DFT results

At the PBEsol level, RuCoSi2 [P2_1] (+3.6% shear strain between [010] and [100]) shows a magnetization M of 0.16 μ_B/atom. At the PBEsol level, InGa2N3 [P3m1] shows a cell parameter a of 3.293 angstrom, a c-axis lattice parameter of 16.23 angstrom, a crystallographic density D_x of 6.458 g/cc, an average nearest-neighbour interatomic distance of 1.982 angstrom, a shortest N nearest-neighbour distance of 1.922 angstrom and a longest N bond length in the first coordination shell of 2.173 angstrom. At the PBEsol level, RbGaTe2 [P6_3/mmc] (remark: without LO-TO splitting) shows an ω_max(Γ) of 180 cm⁻¹. At the LDA level, NbW3S7Se [Pm] (+1% biaxial strain in the (001) plane) shows a ΔE vs. the undeformed cell of 3.144 meV per atom and an average in-plane stress (tensile positive) of 2.830 GPa. At the LDA level, 1T-NbSe2 (remark: without LO-TO splitting) shows an ω_max(Γ) of 312 cm⁻¹. At the r²SCAN+rVV10 level, Ga4N3Sb [P3m1] (at 1 GPa) shows a relative volume variation of -1.384 %. According to r2SCAN, NaLiTe [P4/nmm] has a static k value of 10.0. At the PBE level, Mg2GeSiN4 [Pc] (+1.5% uniaxial strain along [001]) shows a ΔE vs. the undeformed cell of 1.746 meV per atom and an applied uniaxial stress (σ > 0 for tension) of 3.376 GPa.